First-principles data

Formula & Space group & Theory & Remark & Result & observed \\
\hline
hexagonal intermetallic LiIr & P-6m2 & DFT (r2SCAN) & - & net magnetization 0.00 μB/atom & - \\
monoclinic La2MnGaO6 (lanthanum manganese gallium oxide) & C2/m & DFT (r2SCAN) & - & net magnetization 0.00 μB/atom & - \\
trigonal Pb3Zn3WO6(PO4)2 & P321 & the Bethe-Salpeter equation (on r2SCAN's bands) & - & BSE-calculated electron–hole binding energy of the lowest-lying spin-singlet exciton 1.115 eV; first bright exciton energy above S_1 83 meV; splitting between the lowest singlet and the first non-dark singlet 0.000 meV; total oscillator strength f_tot of the first bright exciton 0.13 per nm³; first bright exciton's oscillator strength in its most strongly absorbed polarisation 0.2 per nm³; ΔE_ST 373.9 meV & - \\
zinc-blende BP & F-43m & DFT-PBE & - & compression modulus 162 GPa & bulk modulus = 173 GPa \\
tetragonal Li2BeO2 (lithium beryllium oxide) & I-42d & r2SCANh & - & net magnetization 0.00 μB/atom & - \\
Pd2AgSn & Fm-3m & the RPA on formation and cohesion (on PBEsol's orbitals) & from white Sn & energy of formation from the elements within the RPA -0.46 eV per atom & - \\
trigonal Cs2GaIO6 & P-3m1 & r2SCAN+rVV10 & - & calculated electronic band gap 3.17 eV & - \\
monoclinic AlHSe & C2/m & r2SCAN+rVV10 & - & ρ_calc 3.51 g/cm^3; signed distance to the hull of all other phases (positive above) 15 meV per atom; cohesive energy (E_coh) 3.50 eV per atom & - \\